DFT results

calcium indium sulfide (CaIn2S4) (P-3m1)
functional: LDA
ΔH_f: -1.03 eV atom⁻¹

LuBiMoO6 (Pca21)
functional: r²SCAN
ΔH_f: -2.44 eV atom⁻¹